{"compound": "Al8PAs7", "space_group": "Pm", "method": "PET-OMAD-S (machine-learned potential)", "volume [Å³ per atom]": 22.6}
{"compound": "PtSSe", "space_group": "P6_3mc", "system": "under an applied pressure of 1 GPa", "method": "r²SCAN+D3(BJ)", "density of states within about 0.2 eV of the Fermi level [states/eV per atom]": 0.566}
{"compound": "VSnS2Se2", "system": "nanosheet, -0.75% in-plane uniaxial strain perpendicular to the shortest lattice vector", "method": "DFT-PBE", "transverse strain in the plane [%]": 0.201}
{"compound": "TaTe2", "system": "nanosheet", "method": "DFT-PBE", "density of states within about 0.2 eV of the Fermi level [states/eV per atom]": 1.008}
{"compound": "Sr2ZrTiO6", "space_group": "Fm-3m", "method": "WC", "formation energy [eV per atom]": -3.45}
{"compound": "Fe2Pt2PdNi3", "space_group": "Pmm2", "method": "PET-OMat-S (machine-learned potential)", "bulk modulus [GPa]": 114}
{"compound": "MoSnN2", "space_group": "R-3m", "system": "under an applied pressure of 7.5 GPa", "method": "WC", "density of states within about 0.2 eV of the Fermi level [states/eV per atom]": 0.631, "mean Fermi velocity [10⁵ m/s]": 4.106}
{"compound": "KNbSe2", "space_group": "P63/mmc", "system": "-3% biaxial strain in the (0001) plane, other dimensions held", "method": "DFT-PBE", "mean distance to the nearest neighbour [Å]": 2.755, "shortest distance from Se to its first shell of neighbours [Å]": 2.616, "longest distance from Se to its first shell of neighbours [Å]": 2.616}